r2SCAN meta-GGA gives the (001) surface of Ca2FeN2 (C2/m) (ending in Fe over N) an onset of empty surface states below the bulk CB edge of 0.12 eV and an azimuthally averaged tensile surface stress of 0.2 N/m.
r2SCAN+U predicts that the (010) surface plane of monoclinic chromium niobate (CrNbO4) (C2/m, no. 12) (CrNbO4-terminated, with CrNbO4 beneath) has an onset of empty surface states below the bulk CB edge of 0.34 eV and an azimuthally averaged tensile surface stress of 1.4 N/m.